DFT results

A Hf atom (bonded to 7 O at 2.03 to 2.57 Å; 3.7 Å from the defect's centre; 1.0 Å into the orthorhombic Hf0.5Zr0.5O2 from the interface) at an O vacancy with added 2 H (charge +4; 0.7 Å into the amorphous SiO2 from the interface) in a stack of orthorhombic Hf0.5Zr0.5O2(100) slab supported on non-crystalline SiO2 was studied in r2SCAN ΔSCF on HSE06 geometries (remark: atoms' shifts narrowly missed their lab check; one small model of the interface; the alloy is an ordered stand-in; the passivant doesn't stay bonded at the defect; the frozen core made Hf's shifts 21% too large in test molecules), where its Hf 4f BE shift with respect to the mean line of pristine o-Hf0.5Zr0.5O2 equals 1.64 eV.

The band of the rock of CH2 bonded to C and three Ru (one mode per cell) at the reacting site after the step ZnEt2 → ZnEt* + Et* on bare Ru(0001) surface (cell area 1.0 nm²) was studied in DFT-PBEsol (remark: not checked against measurements; the product may have lower forms), where its per-cell infrared absorption intensity for light polarized normal to the surface equals 0.0 km/mol.

Within DFT-r2SCAN, a Lu atom occupying a Hf lattice site next to a Lu atom occupying a Hf lattice site (Lu_Hf–Lu_Hf) in monoclinic HfO2 in P21/c (total magnetic moment 0 μB for q = 0 and 1 μB for q = -1, metastable configuration at q = -1) (remark: one charge is never the lowest (negative U); such values missed their lab check) is found to have a Franck–Condon shift dFC in charge state -1, from the geometry of charge state 0 of 4.21 eV.

An O atom (bonded to 2 In and 1 Zn; 3.46 Å from the defect) at an O vacancy holding two H (charge +2; as one H on metal and a hydroxyl; the missing O was bonded to 1 Ga and 3 Zn; nearest metals Zn at 1.9 Å, Zn at 2.0 Å, Zn at 2.3 Å, Ga at 3.1 Å and Zn at 3.4 Å) in non-crystalline In–Ga–Zn oxide with [In]:[Ga]:[Zn] = 2:1:3 was studied in DFT-r2SCAN (remark: such values missed their lab check; a learned potential made the glass), where its ¹⁷O C_Q equals -3.94 MHz and its EFG asymmetry parameter η equals 0.23.

the gas-phase reaction TiI(OMe)3 → Ti(OMe)3 + I was studied in ωB97M-V//PBE0-D3(BJ) (remark: unsure, as CCSD(T) disagrees), where its ΔG_rxn at 700 K and 1 bar equals 144 kJ/mol.

An O atom (bonded to 3 In and 1 Ga; 3.82 Å from the defect) at an O vacancy (charge 0; the missing O was bonded to 1 In and 2 Ga; nearest metals Ga at 1.7 Å, Ga at 2.0 Å, In at 2.4 Å, In at 2.9 Å and Ga at 3.7 Å) in a-In-Ga-O (cation ratio In:Ga = 2:1) was studied in LAK on r2SCAN geometries (remark: such values missed their lab check; a learned potential made the glass; it may ionize in a larger cell), where its ¹⁷O C_Q equals 2.33 MHz.

Within PW6B95-D3(BJ)//ωB97X-D3(BJ), gas-phase N2H4 activation by Pt(CH3)2(CO) through oxidative addition to yield Pt(CH3)2(NH2)2(CO) (remark: the same calculation in ωB97M-V missed its lab check on transition metals' reaction enthalpies) is found to have a 298 K reaction enthalpy of -44.5 kJ/mol.

The etch step (*Ge)2(*GeH)Si(OH) + HF(g) + HF(g) → (*Ge)2(*GeH)SiF + HF(g) + H2O(g) (HF replacing OH, with a second HF as the proton's relay) on Si0.5Ge0.5(100), with OH on each dimer's Si and H on its Ge, on alternate sides of the row (at the Si that starts bonded to O at 1.66, Ge at 2.39, Ge at 2.39 and Ge at 2.46 Å, whose 1.66 Å bond breaks, 1.22 nm² cell) was studied in RPBE//r2SCAN+rVV10 (remark: r2SCAN+rVV10 missed its lab check on barriers; one random arrangement of the alloy), where its intrinsic activation barrier (referenced to the adsorbed reactants) equals 0.96 eV and its overall energy barrier (largest increase from any state to a subsequent one, including desorption) equals 0.96 eV.

polar o-HfO2 co-doped on the cation sublattice with La (9.38%) and V (9.38%) (zero stress, one Hf26La3V3O64 SQS supercell, coherent switching, oxygen moving across the cation planes, Pbcm pathway) was studied in DFT (LDA) (remark: not checked against measurements; the polar phase is strongly distorted), where its switching barrier Eb equals 115.7 meV per formula unit, its end-point energy difference of the switching path (final minus initial) at fixed dopant arrangement equals 19.0 meV per formula unit and its spontaneous polarisation along c, taken as half the switched charge equals 80.1 μC cm⁻².

An O atom (bonded to 2 Ga and 1 Zn at 1.85 to 1.99 Å) in a-Ga-Zn-O (cation ratio Ga:Zn = 1:2) (no defects, quench #7) was studied in r2SCAN with semicore states (remark: such values missed their lab check; a learned potential made the glass), where its ¹⁷O C_Q equals 5.70 MHz.

CO adsorbed on Mo(321) with an O precoverage of 18.9 nm⁻² (surface cell area 1.11 nm²) was studied in rev-vdW-DF2 (remark: the surface itself rearranges; the layer rearranges into a higher form than its reference, and a lower one may exist; an adsorbed state may be short-lived; the layer has a lower arrangement that the search missed; may include a further rebuilding of the surface), where its nearest-neighbour C_ads–Mo_surf distance equals 2.10 Å and its C–O bond length in the adsorbate equals 1.14 Å.

IrCl3 adsorbed on Si-terminated IrSi(011) (axes b < a < c) precovered with 7.6 CH3 per nm² (1.57 nm² cell) was studied in RPBE//rev-vdW-DF2 (remark: the same calculation in rev-vdW-DF2 missed its lab check on clean surfaces; the layer rearranges into a higher form than its reference, and a lower one may exist; it may split as it lands), where its ΔE_ads (negative for stable adsorption) equals 0.10 eV.

Within PW6B95-D3(BJ)//ωB97X-D3(BJ), the ligand-exchange pathway from PtF6 + SiH2I2 to PtF5I + SiH2FI in the gas phase (remark: not checked against measurements; DFT didn't confirm the whole path; strong spin-orbit coupling is left out) is found to have an enthalpy change from the isolated reactants to the transition state of step 2 of 2 on the S = 1 surface at 298 K of -203.4 kJ/mol.

Dissolved Re in V2N in P-31m (rich limits set by the pure elements or spontaneous vacancies, ignoring other compounds) was studied in DFT-r2SCAN (remark: this method missed its lab check), where its activation energy for V-vacancy-mediated diffusion at equilibrium under V-rich conditions, referenced to the most stable site equals 5.73 eV and its equilibrium activation energy Q for diffusion via V vacancies in the N-rich limit, measured from its lowest-energy site equals 4.09 eV.

Within r2SCAN ΔSCF, a Ga atom (with a share of the trapped electrons; neighbours O at 1.85, 1.85 and 1.89 Å; nearest metal Ga at 2.38 Å; 4.75 Å from the defect) at interstitial H (charge -1; as a hydroxyl; nearest metals Ga at 2.4 Å, Zn at 2.5 Å, Ga at 2.7 Å, Zn at 2.8 Å and Ga at 2.9 Å) in a-Ga-Zn-O (cation ratio Ga:Zn = 2:1) (remark: not checked against measurements; a learned potential made the glass; metals trap two of the electrons; includes a lasting rearrangement of the glass; without the cell's charged background, about 0.2 eV higher per unit of positive charge) is found to have a core-electron binding energy shift ΔCEBE of Ga 2p from the Ga mean in the defect-free film of -0.50 eV.

A Si atom occupying an Y lattice site (Si_Y) in cubic Y2O3 in Ia-3 (charge +2, spin 1/2, on the Y site with 6 O at a mean 2.28 Å, about C1 symmetry, nucleus: O with 1 Si at 1.68 Å and 3 Y at 2.48 to 2.78 Å, 2.75 Å from the atom with the most spin) was studied in DFT-HSE06, where its atomic p spin population ρp (PAW sphere) equals 0.049 electrons.